{"compound": "rhombohedral LaSSeY", "space_group": "R3m", "system": "hafnium replacing yttrium (HfY), 1 in 7", "method": "r2SCAN", "energy of substitution [eV]": 2.22}
{"compound": "alpha-PbO2-type SnO2", "space_group": "Pbcn", "system": "P substituting for Sn, 1 in 8", "method": "r2SCAN", "energy of substitution [eV]": 2.18}
{"compound": "Br3Sc", "system": "tellurium replacing bromine (TeBr) in a sheet, 1 in 24", "method": "MACE-MPA-0 (machine-learned potential)", "energy of substitution [eV]": 2.06}
{"compound": "Mo3VS3Te5", "space_group": "P1", "system": "W substituting for Mo (site 1 of 3), 1 in 6", "method": "r2SCAN+rVV10", "energy of substitution [eV]": 0.46}
{"compound": "monoclinic Nb2PtTe6", "space_group": "C2/m", "system": "molybdenum replacing niobium (MoNb), 1 in 10", "method": "r2SCAN", "remark": "doubtful: it includes the strain energy of another functional's geometry", "energy of substitution [eV]": 1.19}
{"compound": "orthorhombic Al3Co4Ge", "space_group": "Pmmm", "system": "rhodium replacing cobalt (RhCo) (next to 8 Al), 1 in 16", "method": "r2SCAN", "energy of substitution [eV]": -1.07}
{"compound": "tetragonal B2GaMg2Rh5", "space_group": "P4/mbm", "system": "cadmium replacing gallium (CdGa), 1 in 4", "method": "r2SCAN+D3(BJ)-ATM", "energy of substitution [eV]": 1.90}
{"compound": "Na3B20", "space_group": "P2/m", "system": "C substituting for B (site 2 of 6), 1 in 40", "method": "PBEsol", "energy of substitution [eV]": -0.75}
{"compound": "cubic AlTi2W", "space_group": "Fm-3m", "system": "zirconium replacing titanium (ZrTi), 1 in 16", "method": "optB88-vdW", "remark": "doubtful: it includes the strain energy of another functional's geometry", "energy of substitution [eV]": 0.50}
{"compound": "tetragonal ordered Sn0.5Ge0.5", "space_group": "P-4m2", "system": "manganese replacing tin (MnSn) (site 1 of 2), 1 in 16", "method": "r2SCAN", "energy of substitution [eV]": 0.83}
{"compound": "orthorhombic ordered In0.5Ga0.5Se", "space_group": "Pmm2", "system": "lead replacing gallium (PbGa) (site 2 of 2), 1 in 8", "method": "r2SCAN+rVV10", "remark": "doubtful: it includes the strain energy of another functional's geometry", "energy of substitution [eV]": 1.45}
{"compound": "LuPt2Si2", "space_group": "P4/nmm", "system": "Sc substituting for Lu, 1 in 8", "method": "PBEsol", "energy of substitution [eV]": 0.30}
{"compound": "Zr3TiN4", "space_group": "I4/mmm", "system": "C substituting for N (next to 1 Ti and 5 Zr), 1 in 16", "method": "BEEF-vdW", "energy of substitution [eV]": 1.27}
{"compound": "monoclinic AlBGaN3", "space_group": "P21", "system": "germanium replacing boron (GeB), 1 in 6", "method": "r2SCAN+D3(BJ)", "remark": "doubtful: it includes the strain energy of another functional's geometry", "energy of substitution [eV]": 4.76}
{"compound": "monoclinic LaN6Y5", "space_group": "C2/m", "system": "hafnium replacing yttrium (HfY) (site 2 of 3), 1 in 20", "method": "r2SCAN", "energy of substitution [eV]": -0.32}
{"compound": "Na2MnTeO6", "space_group": "R3", "system": "Cr substituting for Mn, 1 in 4", "method": "r2SCAN", "remark": "doubtful: the run may have ended in a false, metastable or unconverged electronic or spin state", "energy of substitution [eV]": 0.13}